Computed values

When the reaction P-O + H2 → P-H + H-O of one molecule with one P-O bond in Si32P4O74 supercell representing PSG with Si/P = 8 (at one 1.55 Å bond picked for a low transition state, with the attacked P bonded to 4 O, and the leaving O to 1 P and 1 Si at an angle of 147° to the bond) is calculated with r2SCAN+rVV10 (remark: this method missed its lab check on reaction energies; the glass is a bond-switching model), the Gibbs free energy of reaction at 25 °C with each gas at 1 bar is 1.23 eV, the Gibbs free energy of reaction at 400 °C with each gas at 1 bar is 1.71 eV and the Gibbs free energy of reaction at 900 °C with each gas at 1 bar is 2.36 eV.